DFT results

Zr₂WTi₂C₅ (R3m), neutral vacancy on the W sublattice (VW), 40-atom host supercell, chemical potentials taken from the elemental phases | r2SCAN meta-GGA | defect formation energy 4.41 eV
CoP₂O₇ (C2), neutral vacancy on the P sublattice (VP), 30 atoms per supercell | DFT (PBEsol) | DOS within ~0.4 eV of E_F 0.343 states/eV per atom | spin polarisation of the electronic states near the Fermi level -33.49 % | total magnetic moment per cell 7.99 μ_B | highest spin moment of any atom 1.063 μ_B
Zr₅BN₄ (I4/m), Hf atom occupying a Zr lattice site (HfZr) (next to 1 B and 5 N), 1 in every 15 substituted | HSE06 hybrid DFT | DOS within ~0.4 eV of E_F 0.224 states/eV per atom
TiNb3Mo4 (Pmmm), Hf substituting for Nb (site 1 of 2), 16.7% Hf | r2SCAN+SOC (remark: doubtful) | DOS within ~0.4 eV of E_F 0.997 states/eV per atom
TiIrSi (Pnma), neutral vacancy on the Si sublattice (VSi), 24-atom host supercell, chemical potentials taken from the elemental phases | PET-OMat-S (machine-learned potential) | defect formation energy 3.16 eV
SrMg₅Zn₂ (Immm), Cu atom occupying a Mg lattice site (CuMg) (10-fold site), 1 in every 15 substituted | HSE06 hybrid DFT | substitution energy 0.23 eV
Sc₁₄HfTi (Amm2), neutral C interstitial defect (Cᵢ), 32-atom host supercell, chemical potentials taken from the elemental phases | MACE-MPA-0 (machine-learned potential) | defect formation energy -1.33 eV
Sr2AuAl7 (P4mm), neutral Au interstitial, 40-atom cell | r2SCAN meta-GGA | maximum atomic displacement in the host lattice 1.098 Å
SrCaAgBi (F4̄3m) | HSE06 hybrid DFT (remark: doubtful) | calculated maximum bandgap in the neighbourhood of the Fermi energy 0.579 eV | calculated highest occupied to lowest unoccupied eigenvalue gap 0.579 eV
In2Ga3P5 (Imm2) | r2SCAN meta-GGA | calculated energy gap 1.54 eV; vs measured: Ga0.6In0.4P (alloy, F-43m): band gap = 1.85 eV (approximate, 30-35 nm film made by In ion implantation into GaP(111) and annealing)
Mn₂Ni₅Si (Pbam), neutral vacancy on the Mn sublattice (VMn), 32 atoms per supercell | r2SCAN meta-GGA | DOS within ~0.4 eV of E_F 0.474 states/eV per atom | spin polarisation of the electronic states near the Fermi level -4.79 % | total magnetic moment per cell 34.98 μ_B | highest spin moment of any atom 3.703 μ_B
(1 1 0)-oriented Ta₅W₄Pt surface (P4/mmm), film thickness 4.6 Å | HSE06 hybrid DFT | calculated energy gap 0.00 eV